Within r2SCAN with semicore states, a Zn atom (bonded to 4 O at 1.96 to 2.08 Å) in amorphous In-Ga-Zn-O (In:Ga:Zn = 3:1:2) (defect-free, melt-quenched sample 3) (remark: such values missed their lab check; a learned potential made the glass) is found to have a C_Q (e²qQ/h) of ⁶⁷Zn of 16.6 MHz. The reaction RuCp2 → C10H9Ru* + H* (by C-H scission; RuCp2 = bis(cyclopentadienyl)ruthenium) at a full inhibitor layer of trimethoxy(propyl)silane (bound by Si(nPr)(OMe)3 → SiC6H15O3* + ½ H2; 1.9 per nm²), less one molecule per cell, on pristine Ru(0001) (1.57 nm² surface unit cell, gas-phase pressure of 10 Pa) was studied in transition-state theory on optB88-vdW//r2SCAN+rVV10 (remark: not checked against measurements; from a constrained structure, not a true saddle; the top may be a constrained point on the way into the layer; with estimated vibrations), where its log10(r_net / s⁻¹) per site at 150 °C, competing reactions neglected equals 2.3, its log10(r_net / s⁻¹) per site at 250 °C, competing reactions neglected equals 2.2 and its log10(r_net / s⁻¹) per site at 350 °C, competing reactions neglected equals 1.8. Within PBEsol ΔSCF on r2SCAN geometries, a pair made of a nitrogen-on-carbon substitution and a carbon vacancy in 4H-SiC (4H polytype, charge -1, on the C site with 4 Si at 1.89 Å and the C site with 4 Si at 1.88 to 1.90 Å, atom: C with 4 Si at 1.84 to 1.89 Å, 3.2 Å from the defect) (remark: such values missed their lab check) is found to have a C 1s binding energy shift with respect to the corresponding site in the pristine bulk of -0.63 eV and a C 1s core-level binding energy shift relative to the average over C sites in the perfect crystal of -0.60 eV. atomic C on the stepped Ir(211) surface (most favorable site, 1.4 C atoms nm⁻²) was studied in rev-vdW-DF2, where its C local vibrational mode (LVM) frequency, lowest of three, host frozen equals 506 cm^-1, its median of the three carbon vibration frequencies in the rigid-lattice approximation equals 571 cm^-1 and its highest of the three vibrational frequencies of C (host atoms fixed) equals 589 cm^-1.